Compound, Space group, Method, Result
CaCo2SiP, I4mm, DFT-r2SCAN, average atomic basin volume of calcium from Bader analysis 12.0 Å3; average atomic basin volume of cobalt from Bader analysis 13.0 Å3; average atomic basin volume of silicon from Bader analysis 15.3 Å3; average atomic basin volume of phosphorus from Bader analysis 18.2 Å3
Fe3Pt4Ga, Pmmm, DFT-r2SCAN, average atomic basin volume of iron from Bader analysis 10.0 Å3; average atomic basin volume of platinum from Bader analysis 18.0 Å3; average atomic basin volume of gallium from Bader analysis 11.0 Å3
Co7Ni2, P-31m, DFT-r2SCAN, average atomic basin volume of cobalt from Bader analysis 10.6 Å3; average atomic basin volume of nickel from Bader analysis 10.9 Å3
hexagonal NbPtGa, P-6m2, DFT-r2SCAN, average atomic basin volume of niobium from Bader analysis 13.8 Å3; average atomic basin volume of platinum from Bader analysis 19.8 Å3; average atomic basin volume of gallium from Bader analysis 13.7 Å3
monoclinic ZrTeS, C2/m, r²SCAN+rVV10, average atomic basin volume of zirconium from Bader analysis 13.6 Å3; average atomic basin volume of tellurium from Bader analysis 40.2 Å3; average atomic basin volume of sulfur from Bader analysis 28.3 Å3
rhombohedral MgIn12Bi7, R-3, r²SCAN+rVV10, average atomic basin volume of magnesium from Bader analysis 9.5 Å3; average atomic basin volume of indium from Bader analysis 26.3 Å3; average atomic basin volume of bismuth from Bader analysis 35.8 Å3
monoclinic CsHgInBr4, C2/m, r²SCAN+rVV10, average atomic basin volume of cesium from Bader analysis 40.0 Å3; average atomic basin volume of mercury from Bader analysis 44.3 Å3; average atomic basin volume of indium from Bader analysis 19.1 Å3; average atomic basin volume of bromine from Bader analysis 40.5 Å3
cubic HfIrCuIn, F-43m, DFT-r2SCAN, average atomic basin volume of hafnium from Bader analysis 13.2 Å3; average atomic basin volume of iridium from Bader analysis 23.4 Å3; average atomic basin volume of copper from Bader analysis 14.1 Å3; average atomic basin volume of indium from Bader analysis 16.1 Å3
tetragonal ordered Hf0.5Ti2.5Ru2, P4/mmm, DFT-r2SCAN, average atomic basin volume of hafnium from Bader analysis 21.9 Å3; average atomic basin volume of titanium from Bader analysis 10.1 Å3; average atomic basin volume of ruthenium from Bader analysis 20.3 Å3
tetragonal Ag2ZnIn, P4mm, DFT-r2SCAN, average atomic basin volume of silver from Bader analysis 18.7 Å3; average atomic basin volume of zinc from Bader analysis 15.2 Å3; average atomic basin volume of indium from Bader analysis 20.0 Å3
hexagonal Ta2Fe3Rh, P63/mmc, DFT-r2SCAN, average atomic basin volume of tantalum from Bader analysis 15.1 Å3; average atomic basin volume of iron from Bader analysis 12.1 Å3; average atomic basin volume of rhodium from Bader analysis 17.3 Å3
CaLaPS, R3m, r²SCAN+rVV10, average atomic basin volume of calcium from Bader analysis 14.0 Å3; average atomic basin volume of lanthanum from Bader analysis 21.7 Å3; average atomic basin volume of phosphorus from Bader analysis 34.4 Å3; average atomic basin volume of sulfur from Bader analysis 32.6 Å3
tetragonal TiPd15Sn4, P4/mmm, DFT-r2SCAN, average atomic basin volume of titanium from Bader analysis 9.6 Å3; average atomic basin volume of palladium from Bader analysis 16.2 Å3; average atomic basin volume of tin from Bader analysis 15.5 Å3
rhombohedral Pa2O4Se, R-3m, DFT-r2SCAN, average atomic basin volume of protactinium from Bader analysis 15.5 Å3; average atomic basin volume of oxygen from Bader analysis 10.5 Å3; average atomic basin volume of selenium from Bader analysis 27.1 Å3
monoclinic Ba6Er2Ga4O15, P2/c, DFT-r2SCAN, average atomic basin volume of barium from Bader analysis 23.7 Å3; average atomic basin volume of erbium from Bader analysis 12.4 Å3; average atomic basin volume of gallium from Bader analysis 9.1 Å3; average atomic basin volume of oxygen from Bader analysis 15.4 Å3
Y2Ni2Pt5Ga, P4/mbm, DFT-r2SCAN, average atomic basin volume of yttrium from Bader analysis 13.4 Å3; average atomic basin volume of nickel from Bader analysis 11.1 Å3; average atomic basin volume of platinum from Bader analysis 20.1 Å3; average atomic basin volume of gallium from Bader analysis 13.5 Å3
CoNi3Al4, P4/mmm, DFT-r2SCAN, average atomic basin volume of cobalt from Bader analysis 18.2 Å3; average atomic basin volume of nickel from Bader analysis 17.6 Å3; average atomic basin volume of aluminum from Bader analysis 5.6 Å3
ZrCuIn, F-43m, DFT-r2SCAN, average atomic basin volume of zirconium from Bader analysis 16.3 Å3; average atomic basin volume of copper from Bader analysis 18.9 Å3; average atomic basin volume of indium from Bader analysis 24.4 Å3
La2MnIr4Ga3, P-4m2, DFT-r2SCAN, average atomic basin volume of lanthanum from Bader analysis 20.6 Å3; average atomic basin volume of manganese from Bader analysis 12.7 Å3; average atomic basin volume of iridium from Bader analysis 23.8 Å3; average atomic basin volume of gallium from Bader analysis 13.4 Å3
orthorhombic BaPt2Zn3, Cmcm, DFT-r2SCAN, average atomic basin volume of barium from Bader analysis 26.5 Å3; average atomic basin volume of platinum from Bader analysis 23.2 Å3; average atomic basin volume of zinc from Bader analysis 15.3 Å3
monoclinic Na3Y2ScSe6, C2/m, r²SCAN+rVV10, average atomic basin volume of sodium from Bader analysis 9.4 Å3; average atomic basin volume of yttrium from Bader analysis 14.9 Å3; average atomic basin volume of scandium from Bader analysis 11.0 Å3; average atomic basin volume of selenium from Bader analysis 37.1 Å3
rhombohedral ordered Mg0.5Zn0.5ZrRh2, R-3m, DFT-r2SCAN, average atomic basin volume of magnesium from Bader analysis 5.2 Å3; average atomic basin volume of zirconium from Bader analysis 12.5 Å3; average atomic basin volume of rhodium from Bader analysis 20.8 Å3; average atomic basin volume of zinc from Bader analysis 12.4 Å3
orthorhombic Sc3MgAu2, Pmc21, DFT-r2SCAN, average atomic basin volume of scandium from Bader analysis 12.5 Å3; average atomic basin volume of magnesium from Bader analysis 8.0 Å3; average atomic basin volume of gold from Bader analysis 39.7 Å3
hexagonal ScNi2Cu3, P6/mmm, DFT-r2SCAN, average atomic basin volume of scandium from Bader analysis 11.2 Å3; average atomic basin volume of nickel from Bader analysis 13.5 Å3; average atomic basin volume of copper from Bader analysis 13.5 Å3